Calculated properties

The reaction O-As(NMe2)2* + H2O → O-As(NMe2)(OH)* + HNMe2 (co-reactant's ligand exchange; following O-H* + As(NMe2)3 → O-As(NMe2)2* + HNMe2; the grafted As is bonded to one O of the surface) on α-cristobalite SiO2(101) with a single-silanol density of 4.9 nm⁻² (A_cell = 1.63 nm²) was studied in transition-state theory on HSE06-D3(BJ)//r²SCAN+rVV10 with a CCSD(T) cluster correction (remark: r2SCAN+rVV10 missed its lab check on barriers), where its log10 of the rate of crossing the barrier in s⁻¹ (from the gas at 1 Torr, per free site, 100 °C) equals -6.6, its log10 of the rate of crossing the barrier in s⁻¹ (from the gas at 1 Torr, per free site, 200 °C) equals -4.8, its log10 of the rate of crossing the barrier in s⁻¹ (from the gas at 1 Torr, per free site, 300 °C) equals -3.6, its log10 of the rate of crossing the barrier in s⁻¹ (from the gas at 1 Torr, per free site, 400 °C) equals -2.7, its log10 of the rate constant of crossing the barrier in s⁻¹ (from the adsorbed state, 100 °C) equals -5.1 and its log10 of the rate constant of crossing the barrier in s⁻¹ (from the adsorbed state, 200 °C) equals -1.4.